{"compound": "N on O's site in amorphous InGaZnO4 (cooled at 270 K/ps)", "system": "at an O site originally bonded to Zn at 1.89 Å, Zn at 1.95 Å, Zn at 2.10 Å, In at 2.17 Å", "method": "r2SCAN meta-GGA", "remark": "a learned potential made the glass; not checked against measurements, and a related check on crystals missed; one site in one model", "charge-state transition level (+/-) referenced to the VBM [eV]": 0.53}
{"compound": "beta-silicon nitride", "system": "Pt_i, lowest-energy configuration for each charge state", "method": "DD-r²SCAN", "remark": "not checked against measurements", "charge-state transition level (+/0) referenced to the VBM [eV]": 2.50, "∂(ε(+1/0) − E_VBM)/∂P [meV/GPa]": -1, "d(E_C − E_T)/dp, +1/0 level [meV/GPa]": 15}
{"compound": "hexagonal gallium(III) nitride", "system": "nearest-neighbor B_Ga–B_Ga pair, lowest-energy configuration for each charge state", "method": "HSE06 hybrid DFT", "remark": "the pair may not be bound; its two charges lie on unlike sites or axes; not checked against measurements", "charge-state transition level (+/0) referenced to the VBM [eV]": 0.94, "∂(ε(+1/0) − E_VBM)/∂P [meV/GPa]": -46, "d(E_C − E_T)/dp, +1/0 level [meV/GPa]": 84}
{"compound": "S on Ge's site in free-standing monolayer GeS (puckered)", "method": "r²SCAN+rVV10+SOC", "remark": "one charge is never the lowest in HSE06 (negative U); an unsure charge correction; such values missed their lab check", "charge-state transition level (-/2-) referenced to the VBM [eV]": 1.44, "charge-state transition level (-/2-) under the CBM [eV]": 0.52, "(-1/-2) transition level referenced to vacuum [eV]": -3.90}
{"compound": "interstitial O in amorphous Ga-Zn oxide (Ga:Zn = 1:5)", "system": "at a site where it rests at charge 0 as a peroxide ion, with O bonded to Zn at 2.03 Å, Zn at 2.04 Å, and O bonded to Zn at 1.90 Å, Zn at 2.16 Å", "method": "HSE06 hybrid DFT", "remark": "a learned potential made the glass; not checked against measurements, and a related check on crystals missed; one site in one model", "charge-state transition level (0/2-) referenced to the VBM [eV]": 1.16}
{"compound": "4H-silicon carbide", "system": "Rh_Si, lowest-energy configuration for each charge state", "method": "HSE06 hybrid DFT", "remark": "not checked against measurements", "charge-state transition level (+/0) referenced to the VBM [eV]": 1.57, "∂(ε(+1/0) − E_VBM)/∂P [meV/GPa]": 6, "d(E_C − E_T)/dp, +1/0 level [meV/GPa]": -4}
{"compound": "zinc blende indium(III) phosphide", "system": "As_In", "method": "G0W0@r²SCAN + r²SCAN+rVV10 relaxation energies", "remark": "not converged with the cell's size; not checked against measurements", "charge-state transition level (2+/+) referenced to the VBM [eV]": 0.59, "charge-state transition level (+/0) referenced to the VBM [eV]": 0.91}
{"compound": "alpha-aluminium oxide", "system": "N_i, lowest-energy configuration for each charge state", "method": "DD-r²SCAN", "remark": "not checked against measurements", "charge-state transition level (0/-) referenced to the VBM [eV]": 5.02, "∂(ε(0/-1) − E_VBM)/∂P [meV/GPa]": 1, "d(E_C − E_T)/dp, 0/-1 level [meV/GPa]": 49}
{"compound": "tetragonal perovskite barium titanium oxide", "system": "P_O, 1b site, CN = 2 (Ti), d_avg = 2.05 Å", "method": "DD-RSH-CAM", "remark": "the perfect host is probably unstable at 0 K; an unsure finite-size correction; this method missed its lab check", "charge-state transition level (5+/-) referenced to the VBM [eV]": 3.17, "charge-state transition level (5+/-) under the CBM [eV]": 1.19}
{"compound": "substrate-free 1L 2H-MoTe2 with one Hf adatom", "method": "dielectric-dependent range-separated hybrid r²SCAN", "remark": "the defect holds the carrier little better than the perfect sheet does; the same atoms are lower as another defect; such values missed their lab check", "charge-state transition level (0/-) referenced to the VBM [eV]": 1.73, "charge-state transition level (0/-) under the CBM [eV]": 0.18, "(0/-1) transition level referenced to vacuum [eV]": -3.67}
{"compound": "cubic strontium titanium oxide", "space_group": "Pm-3m, No. 221", "system": "Li_Sr", "method": "HSE06 hybrid DFT", "remark": "the host's gap is unsure; not checked against measurements", "charge-state transition level (+/-) referenced to the VBM [eV]": 0.69, "charge-state transition level (+/-) under the CBM [eV]": 2.65}
{"compound": "molybdenum interstitial in hydrogenated silicon nitride glass (SiN:H), 20 at.% hydrogen", "system": "most stable site in each amorphous cell, cell-averaged", "method": "r²SCAN+rVV10 on r²SCAN geometries", "remark": "not checked against measurements; the glass is a bond-switching model; the guest binds to a flaw of the glass in some cells; charge or spin leaves the guest in some cells; inside a band", "charge-state transition level (4+/3+) referenced to the VBM [eV]": -0.53}
{"compound": "zinc blende gallium(III) arsenide", "system": "nearest-neighbor As_Ga–V_Ga pair, lowest-energy configuration for each charge state", "method": "r2SCAN meta-GGA", "charge-state transition level (0/-) referenced to the VBM [eV]": 0.17, "∂(ε(0/-1) − E_VBM)/∂P [meV/GPa]": -5, "d(E_C − E_T)/dp, 0/-1 level [meV/GPa]": 116}
{"compound": "HZO (HfZrO4)", "space_group": "Pc, No. 7", "system": "Ta_Hf, alloy with ordered site occupancies, energetically preferred defect structure taken separately for each charge", "method": "r2SCAN meta-GGA", "remark": "not checked against measurements", "charge-state transition level (0/-) referenced to the VBM [eV]": 4.22, "∂(ε(0/-1) − E_VBM)/∂P [meV/GPa]": 16, "d(E_C − E_T)/dp, 0/-1 level [meV/GPa]": -3}
{"compound": "w-aluminum nitride", "system": "Pt_Al", "method": "r²SCAN with HSE06 band edges", "remark": "spin-orbit coupling matters here, and is left out; less sure for a partly filled d or f shell; a charge may not be stable; an unsure finite-size correction; the host's gap may be too narrow", "charge-state transition level (3+/2+) referenced to the VBM [eV]": 0.15, "charge-state transition level (3+/2+) under the CBM [eV]": 5.45}
{"compound": "C", "space_group": "Fd-3m", "system": "Li on C's site, in its lowest form at each charge", "method": "HSE06 hybrid DFT", "remark": "the spin is unsure", "charge-state transition level (+/0) referenced to the VBM [eV]": 0.96, "∂(ε(+1/0) − E_VBM)/∂P [meV/GPa]": 1, "d(E_C − E_T)/dp, +1/0 level [meV/GPa]": 4}
{"compound": "GeSi3", "space_group": "P-4m2, No. 115", "system": "Na_i, chemically ordered alloy", "method": "HSE06 + a hydrogenic model with r²SCAN's band mass", "remark": "a lower state may be missing; this method missed its lab check", "charge-state transition level (+/0) referenced to the VBM [eV]": 0.90, "charge-state transition level (+/0) under the CBM [eV]": 0.03}
{"compound": "YAl3N4", "space_group": "Cm", "system": "Zn on Al's site, an ordered alloy, on the 2a site with 4 N neighbours at a mean 1.96 Å", "method": "HSE06 hybrid DFT", "remark": "the host's gap may be too narrow; not checked against measurements", "charge-state transition level (0/-) referenced to the VBM [eV]": 0.68, "charge-state transition level (0/-) under the CBM [eV]": 3.06}
{"compound": "monoclinic hafnium dioxide", "space_group": "P21/c, No. 14", "system": "Co_Hf, total spin moment of 4 μB in the -1 charge state and 3 μB in the -2 charge state", "method": "r2SCAN meta-GGA", "remark": "this method missed its lab check", "charge-state transition level (-/2-) referenced to the VBM [eV]": 1.79, "charge-state transition level (-/2-) under the CBM [eV]": 2.79}
{"compound": "monoclinic zirconium oxide", "system": "Ti_i", "method": "r²SCAN with HSE06 band edges", "remark": "a lower state may be missing; less sure for a partly filled d or f shell; a charge may not be stable; the host's gap may be too narrow", "charge-state transition level (+/0) referenced to the VBM [eV]": 4.45, "charge-state transition level (+/0) under the CBM [eV]": 0.76, "charge-state transition level (0/-) referenced to the VBM [eV]": 4.63, "charge-state transition level (0/-) under the CBM [eV]": 0.58, "charge-state transition level (-/2-) referenced to the VBM [eV]": 4.97, "charge-state transition level (-/2-) under the CBM [eV]": 0.24}
{"compound": "Cd_B in free-standing monolayer h-BN", "method": "rev-vdW-DF2", "remark": "the electrons may not be bound; such values missed their lab check", "charge-state transition level (-/2-) referenced to the VBM [eV]": 5.77, "(-1/-2) transition level referenced to vacuum [eV]": -0.21}
{"compound": "interstitial Ge in amorphous SiO2", "system": "most stable site in each amorphous cell, cell-averaged", "method": "DD-PBE0 on r²SCAN geometries", "remark": "not checked against measurements; a learned potential made the glass", "charge-state transition level (2+/+) referenced to the VBM [eV]": 4.89, "charge-state transition level (+/0) referenced to the VBM [eV]": 5.73}
{"compound": "ScAl7N8", "space_group": "Cm, No. 8", "system": "Mo_Al, chemically ordered alloy, 2a site, 4 N neighbors, mean bond length 1.91 Å", "method": "r²SCAN with HSE06 band edges", "remark": "less sure for a partly filled d or f shell; an unsure finite-size correction; the host's gap may be too narrow", "charge-state transition level (3+/2+) referenced to the VBM [eV]": 1.31, "charge-state transition level (3+/2+) under the CBM [eV]": 4.04}
{"compound": "a vacancy of Zr in free-standing monolayer ZrNCl (β)", "method": "dielectric-dependent range-separated hybrid r²SCAN", "remark": "such values missed their lab check", "charge-state transition level (2+/+) referenced to the VBM [eV]": 0.95, "charge-state transition level (2+/+) under the CBM [eV]": 2.93, "(+2/+1) transition level referenced to vacuum [eV]": -7.02, "charge-state transition level (+/0) referenced to the VBM [eV]": 1.52, "charge-state transition level (+/0) under the CBM [eV]": 2.36, "(+1/0) transition level referenced to vacuum [eV]": -6.45}